Simulation summary

monoclinic In6Al2N5As3 (Cm) by PBEsol => electronic DOS in a window of about ±0.4 eV centered on the Fermi energy 0.130 states/eV per atom